Simulation summary

Within r2SCAN with spin–orbit coupling, Pd(AsF6)2 (space group P-1, #2) (remark: The undoped crystal's own electrons and holes change the coefficient by 10 μV/K or more up to 10¹⁹ per cm³ at 600 K and up to 10²⁰ at 900 K, and the second set's often at heavier doping and lower temperature too. Those values, of which some even have their sign reversed, hang on the gap, and on giving electrons and holes the same relaxation time. r2SCAN usually makes a gap too narrow. HSE06 gives these bands a gap of 2.97 eV; The holes are so heavy that they may hop rather than move in bands, which the calculation assumes) is found to have an intrinsic carrier concentration ni at T = 600 K of 2.9e+17 cm⁻³ and an intrinsic carrier concentration ni at T = 900 K of 8.5e+18 cm⁻³. alpha-ZrI2 (space group P21/m, #11) was studied in r2SCAN with spin–orbit coupling (remark: The undoped crystal's own electrons and holes change the coefficient by 10 μV/K or more up to 10¹⁸ per cm³ at 300 K, up to 10²⁰ at 600 K and up to 10²⁰ at 900 K, and the second set's often at heavier doping and lower temperature too. Those values, of which some even have their sign reversed, hang on the gap, and on giving electrons and holes the same relaxation time. r2SCAN usually makes a gap too narrow. HSE06 gives these bands a gap of 0.64 eV), where its intrinsic carrier concentration ni at T = 300 K equals 3.2e+17 cm⁻³, its intrinsic carrier concentration ni at T = 600 K equals 1.5e+19 cm⁻³ and its intrinsic carrier concentration ni at T = 900 K equals 7.2e+19 cm⁻³. Cs2CeCl6 (space group P-3m1, #164) was studied in r2SCAN with spin–orbit coupling, where its intrinsic carrier concentration ni at T = 900 K equals 5.3e+16 cm⁻³. Within r2SCAN with spin–orbit coupling, Heusler Fe2VAl (remark: The undoped crystal's own electrons and holes change the coefficient by 10 μV/K or more up to 10¹⁹ per cm³ at 300 K, up to 10²⁰ at 600 K and up to 10²⁰ at 900 K, and the second set's often at heavier doping and lower temperature too. Those values, of which some even have their sign reversed, hang on the gap, and on giving electrons and holes the same relaxation time) is found to have an intrinsic carrier concentration ni at T = 300 K of 1.8e+18 cm⁻³, an intrinsic carrier concentration ni at T = 600 K of 2.3e+19 cm⁻³ and an intrinsic carrier concentration ni at T = 900 K of 8e+19 cm⁻³. Within r2SCAN with spin–orbit coupling, YGaI (space group P-3m1, #164) (remark: The undoped crystal's own electrons and holes change the coefficient by 10 μV/K or more up to 10²¹ per cm³ at 300 K, up to 10²¹ at 600 K and up to 10²¹ at 900 K, and the second set's often at heavier doping and lower temperature too. Those values, of which some even have their sign reversed, hang on the overlap, and on giving electrons and holes the same relaxation time. r2SCAN can close a real gap. HSE06 gives these bands no gap) is found to have an intrinsic carrier concentration ni at T = 300 K of 3.6e+20 cm⁻³, an intrinsic carrier concentration ni at T = 600 K of 4.1e+20 cm⁻³ and an intrinsic carrier concentration ni at T = 900 K of 4.9e+20 cm⁻³. AgBiP2S6 (space group P-1) was studied in r2SCAN with spin–orbit coupling (remark: The undoped crystal's own electrons and holes change the coefficient by 10 μV/K or more up to 10¹⁸ per cm³ at 900 K, and the second set's often at heavier doping and lower temperature too. Those values hang on the gap, and on giving electrons and holes the same relaxation time. r2SCAN usually makes a gap too narrow. HSE06 gives these bands a gap of 1.56 eV), where its intrinsic carrier concentration ni at T = 600 K equals 5e+15 cm⁻³ and its intrinsic carrier concentration ni at T = 900 K equals 3.1e+17 cm⁻³. HgCdS2 (space group P-4m2, #115) was studied in r2SCAN with spin–orbit coupling (remark: The undoped crystal's own electrons and holes change the coefficient by 10 μV/K or more up to 10¹⁸ per cm³ at 600 K and up to 10¹⁹ at 900 K, and the second set's often at heavier doping and lower temperature too. Those values, of which some even have their sign reversed, hang on the gap, and on giving electrons and holes the same relaxation time. r2SCAN usually makes a gap too narrow. HSE06 gives these bands a gap of 1.22 eV), where its intrinsic carrier concentration ni at T = 600 K equals 4.2e+16 cm⁻³ and its intrinsic carrier concentration ni at T = 900 K equals 6.5e+17 cm⁻³. 3R-Ta2CS2 was studied in r2SCAN with spin–orbit coupling (remark: The undoped crystal's own electrons and holes change the coefficient by 10 μV/K or more up to 10²¹ per cm³ at 300 K, up to 10²¹ at 600 K and up to 10²¹ at 900 K, and the second set's often at heavier doping and lower temperature too. Those values, of which some even have their sign reversed, hang on the overlap, and on giving electrons and holes the same relaxation time. r2SCAN can close a real gap), where its intrinsic carrier concentration ni at T = 300 K equals 2e+21 cm⁻³, its intrinsic carrier concentration ni at T = 600 K equals 2e+21 cm⁻³ and its intrinsic carrier concentration ni at T = 900 K equals 2.1e+21 cm⁻³. Zn2Si2AsP3 (space group C2, #5) was studied in HSE06 with spin–orbit coupling, where its intrinsic carrier concentration ni at T = 900 K equals 5.6e+14 cm⁻³. AgInSnS4 (space group Imma, #74) was studied in r2SCAN with spin–orbit coupling (remark: The undoped crystal's own electrons and holes change the coefficient by 10 μV/K or more up to 10¹⁹ per cm³ at 900 K, and the second set's often at heavier doping and lower temperature too. Those values hang on the gap, and on giving electrons and holes the same relaxation time. r2SCAN usually makes a gap too narrow. HSE06 gives these bands a gap of 1.45 eV), where its intrinsic carrier concentration ni at T = 600 K equals 9.1e+15 cm⁻³ and its intrinsic carrier concentration ni at T = 900 K equals 4e+17 cm⁻³. Within r2SCAN with spin–orbit coupling, BaPtF (space group R-3m) (remark: The undoped crystal's own electrons and holes change the coefficient by 10 μV/K or more up to 10¹⁹ per cm³ at 600 K and up to 10²⁰ at 900 K, and the second set's often at heavier doping and lower temperature too. Those values, of which some even have their sign reversed, hang on the gap, and on giving electrons and holes the same relaxation time. r2SCAN usually makes a gap too narrow. HSE06 gives these bands a gap of 0.75 eV) is found to have an intrinsic carrier concentration ni at T = 300 K of 4.7e+15 cm⁻³, an intrinsic carrier concentration ni at T = 600 K of 1.4e+18 cm⁻³ and an intrinsic carrier concentration ni at T = 900 K of 1.1e+19 cm⁻³. cubic BaBiO3 (space group Fm-3m, #225) was studied in HSE06 with spin–orbit coupling, where its intrinsic carrier concentration ni at T = 300 K equals 2.9e+17 cm⁻³, its intrinsic carrier concentration ni at T = 600 K equals 8.3e+18 cm⁻³ and its intrinsic carrier concentration ni at T = 900 K equals 3.1e+19 cm⁻³. Sr2CaAs2 (space group Ibam, #72) was studied in HSE06 with spin–orbit coupling, where its intrinsic carrier concentration ni at T = 900 K equals 1.8e+15 cm⁻³. Within HSE06 with spin–orbit coupling, SrCuSbTe3 (space group P21/m, #11) is found to have an intrinsic carrier concentration ni at T = 600 K of 1.6e+16 cm⁻³ and an intrinsic carrier concentration ni at T = 900 K of 5.3e+17 cm⁻³. Within r2SCAN with spin–orbit coupling, CuGa3P2Se2 (space group P-4m2, #115) (remark: The undoped crystal's own electrons and holes change the coefficient by 10 μV/K or more up to 10¹⁹ per cm³ at 900 K, and the second set's often at heavier doping and lower temperature too. Those values hang on the gap, and on giving electrons and holes the same relaxation time. r2SCAN usually makes a gap too narrow. HSE06 gives these bands a gap of 1.53 eV) is found to have an intrinsic carrier concentration ni at T = 600 K of 1.1e+16 cm⁻³ and an intrinsic carrier concentration ni at T = 900 K of 4.4e+17 cm⁻³. Cu2HgSnS4 (space group Pmn21) was studied in r2SCAN with spin–orbit coupling (remark: The undoped crystal's own electrons and holes change the coefficient by 10 μV/K or more up to 10¹⁹ per cm³ at 300 K, up to 10²⁰ at 600 K and up to 10²⁰ at 900 K, and the second set's often at heavier doping and lower temperature too. Those values, of which some even have their sign reversed, hang on the gap, and on giving electrons and holes the same relaxation time. r2SCAN usually makes a gap too narrow. HSE06 gives these bands a gap of 0.74 eV), where its intrinsic carrier concentration ni at T = 300 K equals 1.3e+18 cm⁻³, its intrinsic carrier concentration ni at T = 600 K equals 6.8e+18 cm⁻³ and its intrinsic carrier concentration ni at T = 900 K equals 1.8e+19 cm⁻³.